K4IrO4 in C2/m, O-site N (N_O), 1 of 16 replaced
functional: HSE06 hybrid DFT
lattice constant a: 9.255 Å
lattice constant b: 6.337 Å
lattice constant c: 6.222 Å
mean distance from the doped site to its nearest neighbour: 1.690 Å
change in volume per atom: 0.222 %

CsMnBiCl6 in P312
functional: r2SCAN meta-GGA
lattice constant a: 6.874 Å
lattice constant c: 7.749 Å

Ti3CAsN in P-3m1
functional: r2SCAN meta-GGA
lattice constant a: 3.152 Å
lattice constant c: 16.63 Å

FeIrMnGa in F-43m
functional: DFT (PBEsol)
lattice constant a: 5.908 Å
density: 12.01 g/cm³
mean distance to the nearest neighbour: 2.558 Å
mean distance from Ga to its 8 nearest neighbours: 2.558 Å

Mo3B2 in P4/mbm, Mo-site Li (Li_Mo) (12-fold site), 1 of 18 replaced
functional: r2SCAN meta-GGA
lattice constant a: 5.982 Å
lattice constant c: 3.146 Å
mean distance from the doped site to its 12 nearest neighbours: 2.594 Å
change in volume per atom: -1.313 %

Ga3AlPAs3 in Pmm2
functional: r2SCAN meta-GGA
lattice constant a: 3.971 Å
lattice constant b: 7.946 Å
lattice constant c: 5.616 Å
density: 4.609 g/cm³
mean distance to the nearest neighbour: 2.412 Å
mean distance from P to its 4 nearest neighbours: 2.384 Å

Y4ZnAl in P4/mmm
functional: r2SCAN meta-GGA
lattice constant a: 3.562 Å
lattice constant c: 12.71 Å
density: 4.612 g/cm³
mean distance to the nearest neighbour: 3.100 Å
shortest distance between two atoms: 3.060 Å

Zr2CoZn in P4/mmm
functional: r2SCAN meta-GGA
lattice constant a: 3.254 Å
lattice constant c: 6.592 Å